sodium (space group No. 229), at a pressure of 6 GPa; DFT-PBEsol; bulk modulus 27 GPa [measured: Na (bcc, Im-3m) at ambient pressure: bulk modulus = 6.3 GPa]
TiNb2B6 (space group R-3m); DFT-PBEsol; bulk modulus 292 GPa
LaIn₃ (space group No. 221); DFT-PBEsol (remark: doubtful); mean Fermi velocity 5.798 10⁵ m/s
ZrHfC2 (space group P4/mmm), on the lattice of ZrTaC2; DFT-PBEsol; elastic constant C33 681.5 GPa; elastic constant C44 174.1 GPa; Drude plasma energy (mean over directions) 3.334 eV; Drude plasma energy (in the basal plane) 3.348 eV; Drude plasma energy (along c) 3.305 eV; resistivity times mean free path, ρλ (mean over directions) 29.10 10⁻¹⁶ Ω m²
tetragonal strontium carbide (space group No. 139), -1% uniaxial deformation along [110]; PBE0@PBE; calculated smallest direct gap 4.460 eV
L12 TaCo₃ (space group No. 221); DFT-r2SCAN; density of states within about 0.2 eV of the Fermi level 0.717 states/eV per atom; mean Fermi velocity 2.935 10⁵ m/s
VNb (space group No. 221); MACE-MPA-0 (machine-learned potential); volume 15.7 Å³ per atom
Mo (space group Im-3m); DFT-PBEsol; density of states within about 0.2 eV of the Fermi level 0.622 states/eV per atom; mean Fermi velocity 8.043 10⁵ m/s; shear modulus (Hill average) 128.7 GPa; Young's modulus (Hill average) 334.8 GPa; elastic constant C11 497.2 GPa; elastic constant C12 171.3 GPa [measured: shear modulus = 116 GPa (bcc), Young's modulus = 324 GPa (wire), C11 = 463.7 GPa (bcc, 298 K), C12 = 176 GPa (single crystal, 293 K, ultrasonic)]